Simulation summary

Crystal	Symmetry	lab value	Theory	Result
Sc$_2$O$_2$S	No. 164	-	DFT (r2SCAN)	ε$_∞$ 5.82; lattice contribution to the static dielectric constant 12.1; index of refraction 2.41; birefringence Δn 0.008; reflectivity below the band gap 0.171; clamped-ion polarisability 9.94 Å³ per formula unit
BiO(NO$_3$)	No. 39	-	hybrid DFT (HSE06)	ε$_∞$ 3.86; index of refraction 1.96; birefringence Δn 0.153; reflectivity below the band gap 0.106; clamped-ion polarisability 9.12 Å³ per formula unit
CoCl$_2$·H$_2$O	No. 33	-	r²SCAN+U+rVV10 and HSE06	ε$_∞$ 3.01; lattice contribution to the static dielectric constant 5.69; index of refraction 1.74; birefringence Δn 0.076; reflectivity below the band gap 0.072; clamped-ion polarisability 8.20 Å³ per formula unit
TiO$_2$-II	-	TiO2 (phase not stated): refractive index 2.584 (single crystal); TiO2 (rutile, P42/mnm): electronic permittivity 7, size of the birefringence 0.287 (visible)	hybrid DFT (HSE06)	ε$_∞$ 5.92; index of refraction 2.43; birefringence Δn 0.205; reflectivity below the band gap 0.174; clamped-ion polarisability 4.55 Å³ per formula unit
CaCo$_3$V$_4$O$_{12}$	No. 1	-	hybrid DFT (HSE06)	ε$_∞$ 6.55; index of refraction 2.56; birefringence Δn 0.145; reflectivity below the band gap 0.192; clamped-ion polarisability 30.8 Å³ per formula unit
Tm(SeO$_3$)F	No. 14	-	hybrid DFT (HSE06)	ε$_∞$ 3.27; index of refraction 1.81; birefringence Δn 0.148; reflectivity below the band gap 0.083; clamped-ion polarisability 7.98 Å³ per formula unit
CuSn(NH$_3$)$_2$(OH)$_6$	No. 2	-	hybrid DFT (HSE06)	ε$_∞$ 2.80; index of refraction 1.67; birefringence Δn 0.070; reflectivity below the band gap 0.064; clamped-ion polarisability 14.9 Å³ per formula unit
beta-CrAsO$_4$	-	-	r²SCAN+U and HSE06	ε$_∞$ 3.85; lattice contribution to the static dielectric constant 4.94; index of refraction 1.96; birefringence Δn 0.020; reflectivity below the band gap 0.106; clamped-ion polarisability 7.85 Å³ per formula unit
Fe$_3$(BO$_3$)$_2$	No. 58	-	r²SCAN+U and HSE06	ε$_∞$ 3.50; lattice contribution to the static dielectric constant 6.44; index of refraction 1.87; birefringence Δn 0.064; reflectivity below the band gap 0.092; clamped-ion polarisability 11.9 Å³ per formula unit
CoMnSc$_2$O$_6$	No. 14	-	r²SCAN+U and HSE06	ε$_∞$ 5.61; lattice contribution to the static dielectric constant 15.7; index of refraction 2.37; birefringence Δn 0.097; reflectivity below the band gap 0.165; clamped-ion polarisability 14.5 Å³ per formula unit
Cs$_2$PSe$_5$	No. 2	-	r²SCAN and r²SCAN+rVV10	ε$_∞$ 4.60; lattice contribution to the static dielectric constant 2.60; index of refraction 2.14; birefringence Δn 0.191; reflectivity below the band gap 0.132; clamped-ion polarisability 36.0 Å³ per formula unit
Ca$_2$RhSbO$_6$	No. 14	-	hybrid DFT (HSE06)	ε$_∞$ 4.74; index of refraction 2.18; birefringence Δn 0.024; reflectivity below the band gap 0.137; clamped-ion polarisability 15.6 Å³ per formula unit
Ge$_3$(PO$_4$)F$_3$	No. 1	-	hybrid DFT (HSE06)	ε$_∞$ 2.84; index of refraction 1.69; birefringence Δn 0.041; reflectivity below the band gap 0.065; clamped-ion polarisability 16.4 Å³ per formula unit
Sr$_2$Bi$_2$Se$_5$	No. 164	-	hybrid DFT (HSE06)	ε$_∞$ 8.84; index of refraction 2.97; birefringence Δn 0.552; reflectivity below the band gap 0.247; clamped-ion polarisability 46.1 Å³ per formula unit
Ba$_2$LaGaSe$_5$	No. 2	-	hybrid DFT (HSE06)	ε$_∞$ 5.50; index of refraction 2.34; birefringence Δn 0.067; reflectivity below the band gap 0.162; clamped-ion polarisability 39.2 Å³ per formula unit
BaPbSi$_2$O$_6$	No. 63	-	hybrid DFT (HSE06)	ε$_∞$ 3.10; index of refraction 1.76; birefringence Δn 0.071; reflectivity below the band gap 0.076; clamped-ion polarisability 15.4 Å³ per formula unit